Ti2SrBaO6 in Cm, No. 8, ε_[100] = +1%, uniaxial
functional: PBEsol
mean atomic volume: 12.4 Å^3/atom